Simulation summary

Rh on the Li site (site 2 of 2) in Föppl-structure dilithium peroxide (site fraction 1/16) was studied in r²SCAN (remark: doubtful), where its total spin magnetic moment of the cell equals 0.000 μB.

Neutral Cu at an interstitial site in MgMn2Cl6 (C2/m, #12) (36-site supercell) was studied in BEEF-vdW (remark: not the ground state), where its total spin magnetic moment of the cell equals 39 μB and its maximum site-projected spin moment equals 4.446 μB.

Within PET-OMat-S (machine-learned potential), CaYRh4Sn2 (P-6m2) is found to have a G_Hill of 36.43 GPa, a polycrystalline Young's modulus (Hill) of 95.31 GPa, a second-order elastic constant C11 of 166.3 GPa, a second-order elastic constant C12 of 86.10 GPa, a second-order elastic constant C13 of 49.46 GPa and a second-order elastic constant C33 of 92.86 GPa.

Within r²SCAN, the (100) facet of InGaN2 (Pmc2_1, #26) (8.3 Å thick film) is found to have an ionization potential (IP) of 5.5 eV.

Within HSE06, Hf3SnO8 (P-43m, #215) is found to have a theoretical band-gap energy of 5.9 eV.

Te substituting for Sn (site 2 of 2) in SnS2 (R-3m) (1 in 12) was studied in RS-DDH, where its theoretical maximum gap around the Fermi energy equals 1.526 eV and its theoretical E_LUMO − E_HOMO equals 1.526 eV. In the lab, undoped SnS2 (CdI2 type, berndtite, P-3m1) shows a band gap of 2.2 eV.

La on the Ba site in CsLi2BaBr5 (P4/mmm, #123) (site fraction 1/4) was studied in HSE06, where its theoretical maximum gap around the Fermi energy equals 4.383 eV, its theoretical E_LUMO − E_HOMO equals 0.606 eV, its total spin magnetic moment of the cell equals 1 μB and its maximum site-projected spin moment equals 0.492 μB.

A neutral Ag-on-Ru antisite defect (next to 2 Co, 4 Nb and 6 Ru) in Nb3Ru5Co2Ag2 (Pm, #6) (24-site supercell) was studied in HSE06, where its density of states within about 0.4 eV of the Fermi energy equals 0.401 states/eV per atom, its spin polarization ratio near the Fermi energy equals -18.69 %, its total spin magnetic moment of the cell equals 7.597 μB and its maximum site-projected spin moment equals 1.958 μB.

Within r²SCAN, CaHf3N4 (P63/mmc) is found to have an E_f of -1.8 eV per atom.

Within HSE06, the (100) facet of AgIn2AsSe2 (I-4m2, #119) (4.3 Å thick film) is found to have a theoretical minimum direct energy gap of 1.130 eV.

Within r2SCAN+rVV10, Zr6FeCo5 (Cmmm, #65) is found to have an E_f of -0.3 eV per atom.

Within AM05, a neutral Ge vacancy (4-fold site) in Sr2Cu4InGe3 (P-4m2) (30-atom cell) is found to have a density of states within about 0.4 eV of the Fermi energy of 0.469 states/eV per atom.

A neutral Mn vacancy defect in Mg3MnO4 (Cmmm, #65) (32-site supercell) was studied in HISS, where its theoretical E_LUMO − E_HOMO equals 2.231 eV, its total spin magnetic moment of the cell equals 5 μB and its maximum site-projected spin moment equals 4.429 μB.

Within LAK, the (110) facet of Ca2AuBi (Fm-3m, #225) (10.6 Å thick film) is found to have an electron affinity (EA) of 3.1 eV.

The (11-20) facet of Mg2Pb2SnS5 (R-3m, #166) (5.9 Å thick film) was studied in MACE-MPA-0 (machine-learned potential), where its specific surface energy equals 0.4 J m-2.

Within GAM, the (11-20) surface of RuNi2Cu (R3m) (7.7 Å film) is found to have a theoretical band-gap energy of 0.0 eV.

Ti2Te (C2/m, #12) was studied in vdW-DF-C09 (remark: doubtful: it includes the strain energy of another functional's geometry), where its E_f equals -0.5 eV per atom.

Nb5W3 (Cmmm, #65) was studied in HISS, where its theoretical band-gap energy equals 0.0 eV.

As substituting for S in Ag2Al2STe3 (C2) (1 in 4) was studied in MS0, where its total spin magnetic moment of the cell equals 0.999 μB and its maximum site-projected spin moment equals 0.189 μB.

InGa6P7 (R3, #146) was studied in GFN1-xTB (tight binding), where its second-order elastic constant C44 equals 33.65 GPa, its Voigt-Reuss-Hill Poisson ratio ν_VRH equals 0.275 and its Vickers hardness (empirical model) equals 5.701 GPa.

CaLaPdCu (Pm, #6) was studied in r²SCAN, where its atomic volume equals 25 A^3/atom.

Pb on the Sb site in LiCu2SbSe4 (I-42m, #121) (site fraction 1/4) was studied in PET-OMat-S (machine-learned potential), where its ΔE_sub equals 0.0 eV.

SrAg2SeTe (P3m1, #156) was studied in MACE-MPA-0 (machine-learned potential), where its G_Hill equals 12.10 GPa, its polycrystalline Young's modulus (Hill) equals 33.04 GPa, its second-order elastic constant C11 equals 65.65 GPa, its second-order elastic constant C12 equals 31.83 GPa, its second-order elastic constant C13 equals 26.49 GPa and its second-order elastic constant C33 equals 66.29 GPa.

Within HSE06, Ru on the Ti site in Ti2C (dititanium carbide) (I4_1/amd, #141) (site fraction 1/16) is found to have a density of states within about 0.4 eV of the Fermi energy of 0.482 states/eV per atom.

Within r2SCAN+rVV10, the (110) facet of Ag2Al (C2/c, #15) (8.2 Å thick film) (remark: doubtful: a label or description may not fit the structure that was computed) is found to have a specific surface energy of 1.4 J m-2.

Within r²SCAN, the (100) facet of YbRu2Si2 (I4/mmm, #139) (8.3 Å thick film) (remark: doubtful) is found to have a density of states within about 0.2 eV of the Fermi energy of 1.655 states/eV per atom.

The (110) surface of Hf3Zr2CN4 (I4/mmm) (6.8 Å film) was studied in GGA-PBEsol, where its specific surface energy equals 1.7 J m-2.

Within MACE-MPA-0 (machine-learned potential), the (001) facet of FeCo2Al8 (Immm, #71) (15.9 Å thick film) (remark: not the ground state) is found to have a specific surface energy of 1.7 J m-2.

A neutral Ga vacancy defect in Ca2Cu3Ga (P6_3/mmc, #194) (36-site supercell) was studied in r²SCAN, where its density of states within about 0.4 eV of the Fermi energy equals 0.448 states/eV per atom.

ZrPtSi (Pnma, #62) was studied in GGA-PBEsol, where its E_f equals -1.2 eV per atom.

Na3GaH6 (Fm-3m, #225) was studied in evGW0@PBEsol, where its theoretical band-gap energy equals 2.9 eV.

Within GGA-PBEsol, the (110) surface of ScHfIrPd (F-43m) (11.5 Å film) is found to have an electron work function of 3.9 eV.